With r2SCAN+rVV10, we obtain for a free-standing (001) film of 6 cation layers cut from polar orthorhombic (Pca21) HfO2 (polar axis c, with 1 × (O²⁻ added on the positive face and O²⁻ taken off on the negative face) per 26 Å² cell, faces named by its polarization as cut) (remark: not checked against measurements; the film left that phase as it relaxed, and what it became depends on the search) a half the slab's total excess 2D stress along the 5.01 Å lattice vector (tensile positive) of 0.81 N/m, an excess in-plane normal force per unit width per face perpendicular to the 5.01 Å cell edge (positive in tension) of 4.67 N/m and a magnitude of the excess shear stress per face along the 5.01 Å cell edge of 5.64 N/m.

Calculations on W on Ga's site in beta-Ga2O3 in C2/m (in its lowest form at each charge) with DFT-HSE06 (remark: the supercell may bias an open shell's anisotropy; not checked against measurements) yield a formation energy relative to the unstrained crystal at -1.5% hydrostatic volume strain, charge +1, Fermi energy at the valence band edge of 95 meV, a formation energy relative to the unstrained crystal at +1.5% hydrostatic volume strain, charge +1, Fermi energy at the valence band edge of -91 meV, a strain-induced shift in formation energy under -2% in-plane biaxial strain on (001), q = +1, EF = E_VBM of 180 meV, a strain-induced shift in formation energy under +2% in-plane biaxial strain on (001), q = +1, EF = E_VBM of -104 meV, a change in defect formation energy at -1% strain under uniaxial stress along [100], charge state +1, Fermi level at the VBM of 6 meV and a change in defect formation energy at +1% strain under uniaxial stress along [100], charge state +1, Fermi level at the VBM of -3 meV.

With r2SCAN+rVV10, we obtain for an Al atom (bonded to 3 Cl, and to 2 Mo of the surface) of intact adsorbed AlCl3 on pristine molybdenum (110) substrate (surface concentration Γ = 0.89 nm⁻²) (remark: at best metastable, as a reacted form is lower) a length of the shortest aluminum–chlorine bond of 2.11 angstrom, a largest bond length d(Al–Cl) of 2.41 angstrom, a shortest Al–Mo bond length to the surface of 2.60 angstrom, a d_max(Al–Mo) to the surface of 2.98 angstrom and a vertical position with respect to the top non-H surface atom prior to adsorption of 2.4 angstrom.

With DFT-r2SCAN, we obtain for a Zn atom (bonded to 4 O; 3.34 Å from the defect) at an O vacancy holding one H (charge +1; as H on metal; the missing O was bonded to 3 In and 1 Zn; nearest metals Zn at 1.8 Å, In at 2.2 Å, In at 2.3 Å, In at 2.5 Å and Zn at 3.0 Å) in amorphous InGaZnO4 (remark: such values missed their lab check; a learned potential made the glass) a C_Q(⁶⁷Zn) of -13.5 MHz and an electric field gradient asymmetry parameter of 0.37.